How well do first-principles methods describe Y2Fe3Si5 (P4/mnc)?

### Band gap
| source | value | notes |
|---|---|---|
| lab | 0 eV | tP40 (Fe3Sc2Si5 type), a metal, no gap |
| r2SCAN | 0.00 eV | calculated |